[HSEsol] ReCrB2 [Amm2]: atomic volume = 8.9 Å³/atom
[HSE06 hybrid DFT] Pt₂PdSi [Fmmm]: ΔH_f = -0.66 eV atom⁻¹
[r2SCAN meta-GGA] CoNi₂Ga₃ [P4/mmm], P = 4 GPa: lowest ω_opt(Γ) (< 0 if imaginary) = 115.0 cm⁻¹
[GFN1-xTB (tight binding)] Ti7NbC4 [R3m]: lowest ω_opt(Γ) (< 0 if imaginary) = 165.7 cm⁻¹
[r2SCAN meta-GGA] Pb₂NbO₄ [I4/mmm]: average DOS within approximately ±0.2 eV of the Fermi level = 0.401 states/eV per atom
[HSE06 hybrid DFT] Nb₂V₃Al [R3̄m], (112̄0) in-plane biaxial strain of -1.2%: average DOS within approximately ±0.2 eV of the Fermi level = 0.767 states/eV per atom, strain energy = 3.070 meV per atom, mean biaxial stress (tension positive) = -3.138 GPa
[PET-OMAD-S (machine-learned potential)] Ag₂AuCu₂ [Cm]: atomic volume = 14.7 Å³/atom
[optB88-vdW] CdHg₅Se₂Te₄ [C2]: calculated band gap E_g = 0.00 eV
[DFT (PBEsol)] MgCd₃S₄ [P4̄3m], (001) in-plane biaxial strain of -0.8%: lowest ω_opt(Γ) (< 0 if imaginary) = 52.11 cm⁻¹
[HISS] ScHfIr₂ [C2/m]: atomic volume = 16.8 Å³/atom
[PET-OMat-S (machine-learned potential)] barium metatantalate (BaTa₂O₆) [P3̄1m], (0001) in-plane biaxial strain of +0.8%: strain energy = 1.704 meV per atom, mean biaxial stress (tension positive) = 2.108 GPa
[DD-PBE0] bismuth oxyfluoride (BiOF) [P6₃mc]: calculated direct band gap = 4.682 eV [experiment: BiOF (P4/nmm): band gap = 3.4 eV]